Relaxed structures from a DFT study of Ga on Ge's site in Ge4SeS3 (P-1)

They can include metastable forms and reference structures, such as a clean host or a free molecule. Learned potentials proposed many of the starting structures, and made any amorphous part.

A periodic cell (GaGe71S54Se18, charge -1), relaxed in r2SCAN+rVV10:
144
Lattice="6.8548 8.5378 -10.6638 6.9353 8.5062 10.6651 10.3842 -8.4173 -10.6642" pbc="T T T"
Se 17.819 0.82 -17.595
Ge 14.56 1.171 -17.368
Ge 14.286 -0.896 -14.631
Ge 16.489 1.823 -14.622
Ge 13.088 4.735 -14.633
Ge 18.854 4.757 -14.626
Se 13.237 2.21 -14.393
S 16.603 -0.529 -14.295
S 15.453 5.109 -14.329
S 21.228 5.138 -14.334
S 11.482 -3.415 -12.251
S 10.316 2.234 -12.254
S 12.591 5.049 -12.262
S 18.362 5.09 -12.261
S 13.747 -0.598 -12.245
S 16.081 2.277 -12.243
Ge 11.369 -0.988 -11.965
Ge 10.205 4.654 -11.971
Ge 15.97 4.686 -11.966
Ge 13.713 1.819 -11.899
Ge 12.532 7.467 -11.914
Ge 18.3 7.502 -11.916
Ge 15.101 -1.627 -9.532
Ge 17.402 1.153 -9.458
Ge 10.485 -7.33 -9.419
Ge 12.808 -4.498 -9.375
Ge 9.314 -1.685 -9.417
Ge 11.642 1.139 -9.369
Ge 8.134 3.977 -9.411
Ge 13.905 4.003 -9.425
Ge 19.663 4.04 -9.433
Ge 10.456 6.793 -9.355
Ge 16.239 6.821 -9.36
Ge 22.006 6.85 -9.36
S 10.419 -4.916 -9.073
S 12.681 -2.088 -9.098
S 9.257 0.736 -9.072
S 15.027 0.771 -9.114
S 11.53 3.562 -9.08
S 17.296 3.621 -9.099
S 8.071 6.391 -9.055
S 13.848 6.418 -9.072
S 19.619 6.461 -9.072
S 10.355 9.214 -9.073
S 16.128 9.246 -9.075
S 21.9 9.273 -9.076
S 7.564 -4.964 -6.999
S 6.397 0.686 -7.002
S 12.176 0.711 -7.017
S 5.199 6.345 -7.002
S 10.982 6.372 -7.002
S 16.753 6.407 -7.001
Se 9.788 -2.072 -6.929
Se 8.615 3.579 -6.929
Se 14.396 3.596 -6.945
Se 13.216 9.256 -6.933
Se 18.987 9.288 -6.934
Ge 9.938 -4.601 -6.699
Ge 6.53 -1.718 -6.707
Ge 12.308 -1.698 -6.739
Ge 8.767 1.052 -6.701
Ge 14.551 1.065 -6.734
Ge 5.338 3.941 -6.705
Ge 11.123 3.969 -6.71
Ge 16.906 3.998 -6.736
Ge 7.568 6.71 -6.674
Ge 13.354 6.73 -6.701
Ge 19.127 6.76 -6.697
Ge 9.945 9.63 -6.702
Ge 15.726 9.648 -6.707
Ge 8.453 -1.027 -3.95
Ge 14.233 -0.999 -3.964
Ge 5.056 1.848 -3.971
Ge 10.814 1.899 -3.955
Ge 16.601 1.921 -3.968
Ge 15.413 7.576 -3.958
Ge 11.89 10.307 -3.954
Ge 17.664 10.329 -3.957
Ge 14.245 13.223 -3.964
Ge 7.245 4.636 -3.874
Ge 13.037 4.664 -3.946
Ge 18.843 4.687 -3.949
Ge 9.628 7.57 -3.884
Se 5.197 -0.682 -3.738
Se 10.964 -0.629 -3.734
S 7.423 2.2 -3.678
S 13.188 2.258 -3.66
S 18.969 2.278 -3.664
Se 4.024 4.983 -3.725
Se 9.766 5.031 -3.715
Se 15.549 5.046 -3.733
S 12.037 7.906 -3.676
S 17.785 7.931 -3.664
Se 8.62 10.655 -3.728
Se 14.402 10.698 -3.738
S 16.616 13.581 -3.664
S 2.274 -0.659 -1.586
S 8.046 -0.624 -1.587
S 13.821 -0.592 -1.594
S 4.555 2.134 -1.601
S 10.315 2.209 -1.591
S 16.102 2.235 -1.599
S 12.637 5.073 -1.582
S 14.924 7.888 -1.593
S 11.501 10.724 -1.588
S 13.754 13.541 -1.594
S 6.881 4.961 -1.538
S 9.22 7.863 -1.545
Ge 2.175 1.765 -1.307
Ge 7.918 1.812 -1.319
Ge 13.715 1.83 -1.31
Ge 10.257 4.631 -1.25
Ge 16.046 4.653 -1.252
Ge 12.519 7.502 -1.318
Ge 11.365 13.135 -1.311
Ge 4.55 4.559 -1.244
Ge 9.129 10.229 -1.243
Ge 14.874 10.301 -1.249
Ge 13.691 15.955 -1.245
Ga 6.707 7.5 -1.091
Ge 5.875 1.113 1.245
Ge 11.644 1.15 1.245
Ge 10.481 6.794 1.23
Ge 8.21 3.925 1.294
Ge 13.979 3.964 1.308
Ge 12.808 9.617 1.304
S 5.818 3.523 1.594
S 11.591 3.565 1.6
S 8.119 6.339 1.592
S 13.872 6.384 1.593
S 10.425 9.215 1.592
S 12.695 12.04 1.591
S 7.547 9.15 3.619
S 2.95 3.494 3.654
S 8.728 3.51 3.662
Se 5.188 6.382 3.679
Se 10.958 6.4 3.728
Se 9.768 12.051 3.722
Ge 5.32 3.869 3.957
Ge 11.096 3.877 3.971
Ge 7.683 6.764 3.952
Ge 9.903 9.521 3.954
Ge 9.624 7.445 6.709
Se 6.359 7.809 6.928

A periodic cell (GaGe71S54Se18, charge +1), relaxed in r2SCAN+rVV10:
144
Lattice="6.8548 8.5378 -10.6638 6.9353 8.5062 10.6651 10.3842 -8.4173 -10.6642" pbc="T T T"
Se 17.805 0.819 -17.574
Ge 14.553 1.171 -17.385
Ge 14.201 -0.899 -14.589
Ge 16.454 1.893 -14.568
Ge 13.061 4.773 -14.644
Ge 18.841 4.786 -14.628
Se 14.382 -3.419 -14.361
Se 13.185 2.242 -14.416
Se 18.963 2.253 -14.358
S 15.438 5.121 -14.339
S 21.215 5.141 -14.338
S 16.53 -0.486 -14.076
S 11.457 -3.406 -12.256
S 13.668 -0.534 -12.269
S 10.285 2.241 -12.261
S 12.573 5.069 -12.271
S 18.339 5.098 -12.266
S 16.005 2.329 -12.249
Ge 11.304 -0.978 -11.97
Ge 10.181 4.667 -11.976
Ge 15.934 4.746 -11.969
Ge 13.617 1.89 -11.932
Ge 12.523 7.483 -11.905
Ge 18.296 7.513 -11.919
Ge 15.112 -1.533 -9.539
Ge 17.323 1.15 -9.454
Ge 10.486 -7.335 -9.413
Ge 12.842 -4.519 -9.388
Ge 9.306 -1.669 -9.45
Ge 11.608 1.162 -9.372
Ge 8.121 3.978 -9.414
Ge 13.872 4.028 -9.427
Ge 19.685 4.016 -9.437
Ge 10.447 6.797 -9.354
Ge 16.216 6.821 -9.378
Ge 22.003 6.858 -9.362
S 12.783 -2.062 -9.163
S 10.449 -4.91 -9.086
S 9.231 0.746 -9.075
S 14.965 0.82 -9.081
S 17.293 3.541 -9.14
S 11.503 3.581 -9.079
S 8.057 6.395 -9.076
S 13.825 6.437 -9.07
S 19.613 6.433 -9.087
S 10.341 9.22 -9.073
S 16.117 9.236 -9.07
S 21.894 9.283 -9.087
S 7.576 -4.957 -7.01
Se 9.841 -2.069 -6.97
S 6.376 0.695 -7
S 12.146 0.727 -7.013
S 5.191 6.345 -6.995
S 10.956 6.382 -6.99
S 16.752 6.359 -7.028
Se 8.596 3.591 -6.919
Se 14.371 3.616 -6.943
Se 20.14 3.633 -6.945
Se 13.196 9.263 -6.924
Se 18.973 9.273 -6.934
Ge 12.347 -1.67 -6.76
Ge 9.953 -4.595 -6.72
Ge 6.544 -1.708 -6.707
Ge 8.745 1.061 -6.703
Ge 14.504 1.101 -6.675
Ge 5.331 3.939 -6.717
Ge 11.104 3.98 -6.707
Ge 16.886 3.957 -6.743
Ge 7.565 6.704 -6.72
Ge 13.33 6.737 -6.698
Ge 19.117 6.742 -6.72
Ge 9.934 9.629 -6.713
Ge 15.712 9.63 -6.698
Ge 8.454 -1.014 -3.968
Ge 14.219 -0.991 -3.956
Ge 10.822 1.884 -3.963
Ge 16.586 1.93 -3.967
Ge 7.283 4.622 -3.954
Ge 13.05 4.65 -3.958
Ge 15.384 7.573 -3.972
Ge 17.607 10.344 -3.966
Ge 14.224 13.231 -3.962
Ge 5.043 1.875 -3.95
Ge 18.806 4.688 -3.95
Ge 9.609 7.54 -3.932
Ge 11.835 10.311 -3.934
Se 16.732 -0.601 -3.769
Se 5.181 -0.648 -3.726
Se 10.965 -0.641 -3.747
S 13.191 2.248 -3.673
S 18.959 2.284 -3.664
Se 9.777 5.021 -3.701
Se 15.554 5.049 -3.741
S 17.75 7.94 -3.67
Se 14.344 10.701 -3.72
S 16.601 13.589 -3.666
S 7.415 2.237 -3.644
S 11.963 7.907 -3.629
S 2.261 -0.647 -1.584
S 8.047 -0.627 -1.592
S 13.819 -0.587 -1.594
S 4.535 2.198 -1.574
S 10.336 2.191 -1.588
S 16.094 2.223 -1.6
S 12.649 5.05 -1.583
S 14.909 7.882 -1.596
S 11.425 10.725 -1.562
S 13.733 13.536 -1.593
S 6.853 4.958 -1.514
S 9.161 7.875 -1.493
Ge 2.14 1.772 -1.302
Ge 7.953 1.78 -1.279
Ge 13.707 1.833 -1.308
Ge 16.026 4.641 -1.253
Ga 6.951 7.245 -1.324
Ge 12.539 7.469 -1.27
Ge 11.341 13.161 -1.307
Ge 13.676 15.954 -1.272
Ge 4.454 4.588 -1.215
Ge 10.29 4.597 -1.211
Ge 9.061 10.314 -1.208
Ge 14.848 10.301 -1.241
Ge 11.642 1.133 1.247
Ge 5.868 1.099 1.252
Ge 8.243 3.876 1.323
Ge 13.983 3.966 1.304
Ge 10.537 6.767 1.263
Ge 12.811 9.623 1.304
S 5.839 3.515 1.594
S 11.593 3.554 1.599
S 8.176 6.295 1.588
S 13.878 6.393 1.589
S 10.431 9.192 1.591
S 12.681 12.048 1.588
S 7.546 9.142 3.529
S 2.954 3.5 3.642
Se 5.218 6.377 3.573
S 8.741 3.496 3.679
Se 10.975 6.39 3.75
Ge 5.327 3.856 3.935
Ge 7.704 6.756 3.921
Ge 9.903 9.523 3.932
Ge 11.119 3.857 3.972
Ge 9.607 7.459 6.714

A periodic cell (GaGe71S54Se18, atomic moments summing to 0.7 μB), relaxed in r2SCAN+rVV10:
144
Lattice="6.8548 8.5378 -10.6638 6.9353 8.5062 10.6651 10.3842 -8.4173 -10.6642" pbc="T T T"
Se 17.81 0.817 -17.585
Ge 14.553 1.178 -17.38
Ge 14.248 -0.899 -14.618
Ge 16.475 1.856 -14.603
Ge 13.073 4.752 -14.638
Ge 18.848 4.773 -14.63
Se 13.21 2.224 -14.407
Se 18.985 2.245 -14.383
S 15.444 5.109 -14.332
S 21.221 5.139 -14.335
S 16.585 -0.52 -14.213
S 11.472 -3.409 -12.253
S 13.727 -0.57 -12.264
S 10.303 2.241 -12.259
S 16.059 2.294 -12.253
S 12.585 5.061 -12.266
S 18.357 5.097 -12.263
Ge 11.349 -0.982 -11.968
Ge 10.195 4.663 -11.974
Ge 15.962 4.711 -11.967
Ge 13.681 1.848 -11.921
Ge 12.531 7.477 -11.91
Ge 18.299 7.511 -11.916
Ge 15.095 -1.602 -9.503
Ge 10.484 -7.329 -9.416
Ge 12.823 -4.513 -9.38
Ge 9.301 -1.675 -9.429
Ge 11.627 1.15 -9.371
Ge 17.366 1.151 -9.442
Ge 8.127 3.977 -9.415
Ge 13.889 4.009 -9.429
Ge 19.68 4.025 -9.438
Ge 10.451 6.793 -9.357
Ge 16.222 6.822 -9.369
Ge 21.999 6.85 -9.362
S 10.431 -4.909 -9.08
S 12.719 -2.084 -9.123
S 9.243 0.743 -9.076
S 14.995 0.787 -9.092
S 11.516 3.571 -9.08
S 17.3 3.579 -9.12
S 8.062 6.392 -9.069
S 13.832 6.421 -9.074
S 19.611 6.443 -9.082
S 10.347 9.215 -9.073
S 16.127 9.241 -9.076
S 21.898 9.274 -9.081
S 7.568 -4.954 -7.003
Se 9.818 -2.067 -6.95
S 6.386 0.697 -7.004
S 12.159 0.725 -7.015
S 5.201 6.352 -6.999
S 10.973 6.384 -6.998
S 16.754 6.386 -7.017
Se 8.603 3.584 -6.925
Se 14.378 3.61 -6.942
Se 20.146 3.637 -6.942
Se 13.202 9.266 -6.926
Se 18.979 9.287 -6.931
Ge 9.944 -4.595 -6.71
Ge 6.542 -1.706 -6.708
Ge 12.328 -1.679 -6.744
Ge 8.757 1.056 -6.704
Ge 14.527 1.086 -6.708
Ge 5.335 3.946 -6.714
Ge 11.111 3.981 -6.712
Ge 16.892 3.98 -6.743
Ge 7.575 6.704 -6.699
Ge 13.346 6.739 -6.702
Ge 19.123 6.756 -6.712
Ge 9.936 9.632 -6.709
Ge 15.715 9.641 -6.706
Ge 8.457 -1.027 -3.959
Ge 14.227 -0.996 -3.961
Ge 5.048 1.865 -3.959
Ge 10.819 1.89 -3.961
Ge 16.595 1.922 -3.967
Ge 13.048 4.654 -3.953
Ge 15.403 7.572 -3.966
Ge 17.635 10.336 -3.963
Ge 14.233 13.224 -3.965
Ge 7.268 4.631 -3.912
Ge 18.831 4.686 -3.949
Ge 9.623 7.556 -3.914
Ge 11.863 10.309 -3.948
Se 5.193 -0.662 -3.734
Se 10.966 -0.637 -3.741
S 7.417 2.222 -3.654
S 13.191 2.251 -3.667
S 18.966 2.28 -3.665
Se 4.02 4.99 -3.717
Se 9.775 5.026 -3.715
Se 15.556 5.045 -3.739
S 12.002 7.908 -3.652
S 17.772 7.934 -3.667
Se 14.372 10.695 -3.733
S 16.607 13.583 -3.666
S 2.273 -0.648 -1.587
S 8.051 -0.62 -1.591
S 13.821 -0.587 -1.595
S 4.55 2.174 -1.585
S 10.331 2.206 -1.591
S 16.102 2.237 -1.599
S 12.645 5.064 -1.584
S 14.921 7.889 -1.596
S 11.465 10.726 -1.578
S 13.748 13.545 -1.594
S 6.862 4.99 -1.532
S 9.182 7.878 -1.53
Ge 2.161 1.774 -1.304
Ge 7.942 1.8 -1.294
Ge 13.715 1.835 -1.309
Ge 16.037 4.653 -1.25
Ga 6.849 7.376 -1.262
Ge 12.535 7.488 -1.295
Ge 11.359 13.148 -1.309
Ge 13.687 15.961 -1.255
Ge 4.494 4.583 -1.227
Ge 10.274 4.62 -1.234
Ge 9.095 10.283 -1.23
Ge 14.864 10.306 -1.247
Ge 5.87 1.113 1.248
Ge 11.648 1.142 1.243
Ge 10.493 6.78 1.248
Ge 8.222 3.909 1.306
Ge 13.98 3.962 1.303
Ge 12.803 9.62 1.301
S 5.824 3.526 1.595
S 11.591 3.559 1.597
S 8.127 6.325 1.59
S 13.865 6.384 1.588
S 10.419 9.203 1.588
S 12.688 12.043 1.588
S 7.544 9.153 3.587
S 2.95 3.498 3.651
S 8.731 3.504 3.668
Se 5.204 6.386 3.655
Se 10.974 6.404 3.738
Ge 5.321 3.865 3.95
Ge 7.697 6.765 3.944
Ge 9.905 9.524 3.942
Ge 11.103 3.874 3.967
Ge 9.62 7.45 6.71
Se 6.354 7.81 6.913

A periodic cell (GaGe31S24Se8, charge +1), relaxed in r2SCAN+rVV10 with forces of up to 0.12 eV/Å left:
64
Lattice="2.3529 -11.3034 -0.0003 -11.5463 -0.0593 -0.0006 -3.515 2.8268 -10.6645" pbc="T T T"
Ge -6.808 -7.319 -9.495
Ge -12.575 -7.478 -9.404
Ge -10.305 -4.621 -9.355
Ge -4.597 -4.625 -9.43
Ge -8.042 -1.759 -9.429
Ge -2.236 -1.775 -9.432
Ge -11.422 1.016 -9.38
Ge -5.658 1.009 -9.341
S -3.381 -7.875 -9.08
S -9.146 -7.841 -9.134
S -12.681 -5.058 -9.058
S -6.968 -4.95 -9.057
S -10.418 -2.196 -9.079
S -4.629 -2.217 -9.135
S -13.824 0.598 -9.107
S -8.067 0.658 -9.075
S -4.007 -5.021 -7.101
Se -6.321 -7.779 -7.035
S -9.781 -5.034 -6.997
S -10.935 0.634 -7.014
S -5.123 0.621 -7.001
Se -0.513 -7.798 -6.918
Se -7.538 -2.111 -6.933
Se -1.768 -2.117 -6.925
Ge -9.553 -7.432 -6.739
Ge -3.822 -7.404 -6.738
Ge -7.42 -4.629 -6.665
Ge -1.645 -4.646 -6.715
Ge -10.793 -1.774 -6.711
Ge -5.016 -1.792 -6.739
Ge -8.554 1.004 -6.725
Ge -2.737 0.978 -6.738
Ge -9.938 -9.537 -3.982
Ge -4.209 -9.497 -3.968
Ge -11.112 -3.863 -3.979
Ge -5.338 -3.814 -3.962
Ge -8.88 -1.094 -3.973
Ge -3.068 -1.114 -3.984
Ge -7.768 -6.722 -3.941
Ge -1.962 -6.66 -3.929
Se -5.246 -6.34 -3.758
Se -10.996 -6.392 -3.728
S -8.733 -3.495 -3.677
Se -12.125 -0.749 -3.709
Se -6.367 -0.7 -3.726
S -7.602 -9.124 -3.642
S -2.948 -3.496 -3.64
S -1.859 -9.062 -3.53
S -4.691 -9.122 -1.633
S -8.143 -6.296 -1.572
S -2.366 -6.297 -1.578
S -5.832 -3.476 -1.584
S -0.015 -3.495 -1.596
S -9.252 -0.676 -1.593
Ga -1.015 -9.765 -1.51
S 1.149 -9.084 -1.534
S -3.5 -0.728 -1.531
Ge -7.04 -9.561 -1.27
Ge -4.757 -6.7 -1.269
Ge -8.23 -3.866 -1.311
Ge -2.415 -3.881 -1.265
Ge 1.033 -6.642 -1.235
Ge -11.602 -1.144 -1.199
Ge -5.908 -1.074 -1.237

A periodic cell (GaGe71S54Se18, charge +1), relaxed in r2SCAN+rVV10:
144
Lattice="6.8548 8.5378 -10.6638 6.9353 8.5062 10.6651 10.3842 -8.4173 -10.6642" pbc="T T T"
Se 17.812 0.821 -17.585
Ge 14.555 1.172 -17.396
Ge 14.113 -0.904 -14.618
Ge 16.44 1.998 -14.59
Ge 13.069 4.764 -14.645
Ge 18.851 4.802 -14.636
Se 14.36 -3.411 -14.386
Se 13.189 2.236 -14.408
Se 18.955 2.271 -14.38
S 16.508 -0.453 -14.346
S 15.443 5.109 -14.329
S 21.217 5.147 -14.327
S 13.725 -0.561 -12.272
S 12.575 5.07 -12.278
S 18.345 5.096 -12.27
S 11.463 -3.407 -12.242
S 10.29 2.247 -12.247
S 16.035 2.295 -12.238
Ge 10.184 4.672 -11.974
Ge 15.946 4.723 -11.957
Ge 11.341 -0.983 -11.947
Ge 13.649 1.869 -11.926
Ge 12.527 7.483 -11.894
Ge 18.297 7.514 -11.914
Ge 10.483 -7.338 -9.414
Ge 12.829 -4.516 -9.366
Ge 9.303 -1.666 -9.435
Ge 15.101 -1.601 -9.427
Ge 11.618 1.156 -9.359
Ge 17.366 1.154 -9.371
Ge 8.124 3.976 -9.404
Ge 13.88 4.018 -9.414
Ge 19.678 4.022 -9.42
Ge 16.212 6.831 -9.376
Ge 22.003 6.856 -9.366
Ge 10.458 6.793 -9.347
S 10.44 -4.915 -9.074
S 12.745 -2.08 -9.117
S 9.234 0.749 -9.057
S 11.51 3.576 -9.08
S 17.299 3.564 -9.11
S 8.066 6.395 -9.064
S 13.825 6.437 -9.061
S 19.614 6.443 -9.078
S 10.348 9.215 -9.078
S 16.116 9.248 -9.081
S 21.892 9.28 -9.09
S 14.986 0.799 -9.035
S 7.569 -4.956 -7.008
Se 9.817 -2.07 -6.955
S 6.372 0.697 -6.999
S 12.138 0.727 -7.006
S 5.195 6.348 -7.006
S 10.971 6.38 -6.983
S 16.75 6.383 -7.027
Se 8.607 3.587 -6.911
Se 14.371 3.628 -6.932
Se 20.149 3.639 -6.938
Se 13.2 9.273 -6.912
Se 18.976 9.284 -6.932
Ge 9.942 -4.589 -6.718
Ge 6.544 -1.709 -6.715
Ge 12.323 -1.678 -6.744
Ge 8.738 1.059 -6.692
Ge 14.497 1.107 -6.668
Ge 5.339 3.943 -6.729
Ge 11.124 3.971 -6.71
Ge 16.889 3.978 -6.739
Ge 7.563 6.711 -6.717
Ge 13.342 6.747 -6.694
Ge 19.11 6.756 -6.72
Ge 9.943 9.624 -6.722
Ge 15.718 9.635 -6.706
Ge 8.454 -1.022 -3.958
Ge 14.216 -0.982 -3.955
Ge 10.823 1.881 -3.972
Ge 16.578 1.922 -3.973
Ge 7.293 4.554 -4.015
Ge 9.708 7.534 -4.007
Ge 15.402 7.567 -3.961
Ge 17.608 10.344 -3.951
Ge 14.231 13.229 -3.963
Ge 5.028 1.867 -3.948
Ge 13.045 4.658 -3.949
Ge 18.78 4.692 -3.945
Ge 11.844 10.323 -3.918
Se 5.175 -0.646 -3.71
Se 10.962 -0.641 -3.741
Se 16.727 -0.602 -3.749
S 13.185 2.255 -3.669
S 18.944 2.29 -3.658
Se 9.784 5.01 -3.709
Se 15.55 5.047 -3.733
Se 14.347 10.702 -3.706
S 16.603 13.594 -3.657
S 7.408 2.201 -3.644
S 12.021 7.911 -3.614
S 17.769 7.94 -3.647
Ga 7.083 7.165 -1.828
S 2.255 -0.638 -1.571
S 8.051 -0.627 -1.577
S 13.816 -0.581 -1.586
S 4.513 2.214 -1.586
S 10.334 2.19 -1.598
S 16.086 2.232 -1.607
S 12.651 5.046 -1.568
S 9.166 7.898 -1.55
S 14.927 7.882 -1.588
S 11.412 10.743 -1.556
S 13.733 13.55 -1.6
S 6.83 4.974 -1.541
Ge 2.122 1.777 -1.3
Ge 7.958 1.777 -1.269
Ge 13.703 1.838 -1.305
Ge 11.345 13.177 -1.303
Ge 13.67 15.967 -1.26
Ge 4.392 4.609 -1.236
Ge 10.29 4.597 -1.21
Ge 16.025 4.646 -1.246
Ge 12.564 7.457 -1.242
Ge 14.858 10.306 -1.227
Ge 9.042 10.37 -1.225
Ge 5.872 1.121 1.268
Ge 11.64 1.143 1.253
Ge 8.229 3.913 1.341
Ge 13.978 3.964 1.308
Ge 10.497 6.776 1.28
Ge 12.794 9.617 1.312
S 5.827 3.539 1.609
S 11.588 3.564 1.612
S 8.13 6.328 1.588
S 13.869 6.392 1.577
S 10.41 9.202 1.603
S 12.684 12.043 1.581
S 7.542 9.159 3.626
S 2.951 3.492 3.652
S 8.736 3.505 3.689
Se 5.197 6.382 3.697
Se 10.974 6.4 3.758
Ge 7.705 6.757 3.941
Ge 5.322 3.858 3.962
Ge 11.11 3.871 3.981
Ge 9.903 9.53 3.957
Ge 9.6 7.468 6.728

A periodic cell (GaGe31S24Se8, charge +1), relaxed in HSE06 with forces of up to 0.14 eV/Å left:
64
Lattice="2.3529 -11.3034 -0.0003 -11.5463 -0.0593 -0.0006 -3.515 2.8268 -10.6645" pbc="T T T"
Ge -6.816 -7.282 -9.52
Ge -12.572 -7.479 -9.397
Ge -4.631 -4.625 -9.441
Ge -8.053 -1.772 -9.413
Ge -2.24 -1.774 -9.415
Ge -11.418 1.003 -9.381
Ge -10.303 -4.623 -9.348
Ge -5.653 0.988 -9.338
S -3.37 -7.9 -9.076
S -9.126 -7.847 -9.142
S -6.987 -4.938 -9.051
S -10.424 -2.204 -9.064
S -4.632 -2.237 -9.127
S -13.821 0.598 -9.102
S -8.065 0.64 -9.075
S -12.671 -5.058 -9.046
Se -6.317 -7.791 -7.089
S -4.008 -5.029 -7.141
S -9.778 -5.043 -6.998
S -10.931 0.632 -7.029
S -5.111 0.607 -7.008
Se -0.501 -7.806 -6.92
Se -7.545 -2.122 -6.924
Se -1.777 -2.123 -6.92
Ge -3.828 -7.404 -6.753
Ge -9.542 -7.435 -6.745
Ge -1.657 -4.655 -6.72
Ge -7.427 -4.641 -6.654
Ge -10.802 -1.772 -6.709
Ge -5.019 -1.799 -6.734
Ge -8.559 0.993 -6.744
Ge -2.729 0.966 -6.747
Ge -3.084 -1.109 -3.95
Ge -9.975 -9.527 -3.928
Ge -4.179 -9.502 -3.922
Ge -7.775 -6.736 -3.923
Ge -1.954 -6.701 -3.881
Ge -11.113 -3.871 -3.944
Ge -5.348 -3.819 -3.938
Ge -8.877 -1.108 -3.949
Se -5.25 -6.352 -3.762
Se -10.989 -6.403 -3.691
Se -12.139 -0.745 -3.698
Se -6.364 -0.713 -3.694
S -7.631 -9.13 -3.617
S -8.739 -3.508 -3.647
S -2.966 -3.493 -3.625
S -1.862 -9.077 -3.378
S -4.728 -9.118 -1.619
S -8.136 -6.31 -1.561
S -2.383 -6.265 -1.565
S -5.834 -3.498 -1.568
S -0.026 -3.499 -1.58
S -9.261 -0.678 -1.588
S 1.166 -9.098 -1.488
S -3.492 -0.76 -1.504
Ga -1.012 -9.789 -1.342
Ge -7.065 -9.567 -1.265
Ge -4.768 -6.695 -1.281
Ge -8.232 -3.885 -1.295
Ge -2.429 -3.864 -1.265
Ge 1.046 -6.661 -1.206
Ge -11.604 -1.152 -1.211
Ge -5.893 -1.104 -1.217

A periodic cell (GaGe31S24Se8, charge -1), relaxed in HSE06:
64
Lattice="2.3529 -11.3034 -0.0003 -11.5463 -0.0593 -0.0006 -3.515 2.8268 -10.6645" pbc="T T T"
Ge -6.859 -7.411 -9.512
Ge -1.076 -7.395 -9.432
Ge -10.299 -4.637 -9.373
Ge -4.529 -4.62 -9.45
Ge -8.031 -1.778 -9.418
Ge -2.286 -1.721 -9.425
Ge -11.5 1.032 -9.372
Ge -5.689 1.029 -9.365
S -9.26 -7.87 -9.074
S -3.434 -7.861 -9.059
S -12.678 -5.032 -9.073
S -6.903 -5.011 -9.115
S -10.401 -2.219 -9.077
S -4.645 -2.159 -9.083
S -8.083 0.629 -9.068
S -13.88 0.63 -9.049
S -3.983 -5.027 -7.051
Se -6.34 -7.798 -6.98
S -9.74 -5.045 -7.033
S -10.941 0.619 -7.031
S -5.174 0.639 -7.008
Se -0.592 -7.751 -6.936
Se -7.528 -2.164 -6.938
Se -1.772 -2.11 -6.942
Ge -9.621 -7.444 -6.72
Ge -3.836 -7.411 -6.707
Ge -7.37 -4.691 -6.742
Ge -1.634 -4.641 -6.708
Ge -10.809 -1.774 -6.72
Ge -5.014 -1.76 -6.726
Ge -8.572 0.993 -6.711
Ge -2.816 1.028 -6.673
Ge -4.123 -9.503 -3.961
Ge -7.663 -6.79 -3.975
Ge -1.923 -6.777 -3.965
Ge -5.302 -3.884 -3.979
Ge -9.932 -9.508 -3.891
Ge -11.099 -3.897 -3.949
Ge -8.862 -1.119 -3.941
Ge -3.125 -1.083 -3.89
S -7.533 -9.179 -3.673
Se -10.947 -6.418 -3.735
Se -5.154 -6.409 -3.744
S -2.947 -3.505 -3.675
Se -12.145 -0.745 -3.736
Se -6.35 -0.741 -3.735
S -1.805 -9.128 -3.643
S -8.731 -3.52 -3.649
S -4.631 -9.184 -1.58
S 1.229 -9.131 -1.556
S -8.052 -6.343 -1.614
S -2.307 -6.301 -1.596
S -5.79 -3.558 -1.618
S -0.044 -3.482 -1.599
S -9.277 -0.677 -1.592
S -3.486 -0.739 -1.563
Ge -7.026 -9.553 -1.321
Ge -10.413 -6.829 -1.258
Ge -4.664 -6.772 -1.25
Ge -8.17 -3.94 -1.315
Ge -2.439 -3.887 -1.323
Ge -11.647 -1.124 -1.271
Ge -5.808 -1.141 -1.259
Ga -1.307 -9.492 -1.11

A periodic cell (GaGe31S24Se8, net moment 1 μB), relaxed in HSE06:
64
Lattice="2.3529 -11.3034 -0.0003 -11.5463 -0.0593 -0.0006 -3.515 2.8268 -10.6645" pbc="T T T"
Ge -6.838 -7.368 -9.495
Ge -1.068 -7.403 -9.423
Ge -10.302 -4.631 -9.366
Ge -4.566 -4.625 -9.43
Ge -8.043 -1.775 -9.421
Ge -2.263 -1.751 -9.428
Ge -11.463 1.018 -9.383
Ge -5.682 1.017 -9.36
S -9.2 -7.861 -9.108
S -3.42 -7.871 -9.076
S -12.681 -5.043 -9.07
S -6.941 -4.982 -9.081
S -10.412 -2.213 -9.076
S -4.636 -2.205 -9.105
S -13.856 0.611 -9.086
S -8.081 0.637 -9.078
S -3.999 -5.024 -7.083
Se -6.338 -7.793 -7.011
S -9.766 -5.041 -7.022
S -10.943 0.626 -7.034
S -5.148 0.628 -7.018
Se -0.555 -7.779 -6.937
Se -7.538 -2.14 -6.936
Se -1.774 -2.115 -6.938
Ge -9.591 -7.438 -6.737
Ge -3.839 -7.408 -6.73
Ge -7.404 -4.665 -6.706
Ge -1.642 -4.646 -6.723
Ge -10.808 -1.771 -6.72
Ge -5.02 -1.773 -6.733
Ge -8.572 0.991 -6.731
Ge -2.775 0.997 -6.727
Ge -4.152 -9.508 -3.962
Ge -7.715 -6.763 -3.952
Ge -11.102 -3.883 -3.957
Ge -5.322 -3.854 -3.963
Ge -8.87 -1.116 -3.954
Ge -9.953 -9.519 -3.922
Ge -1.93 -6.738 -3.943
Ge -3.108 -1.094 -3.927
Se -5.196 -6.383 -3.757
Se -10.96 -6.411 -3.73
S -8.733 -3.514 -3.653
Se -12.146 -0.745 -3.725
Se -6.357 -0.73 -3.728
S -7.581 -9.154 -3.649
S -1.819 -9.112 -3.567
S -2.956 -3.496 -3.65
S -4.66 -9.16 -1.617
S -8.093 -6.328 -1.591
S -2.326 -6.302 -1.594
S -5.81 -3.523 -1.6
S -0.033 -3.49 -1.599
S -9.267 -0.681 -1.598
S 1.175 -9.112 -1.543
S -3.493 -0.719 -1.547
Ge -7.031 -9.564 -1.299
Ga -1.155 -9.636 -1.301
Ge -4.698 -6.744 -1.272
Ge -8.197 -3.914 -1.308
Ge -2.426 -3.888 -1.298
Ge -10.46 -6.769 -1.245
Ge -11.626 -1.135 -1.249
Ge -5.855 -1.116 -1.246
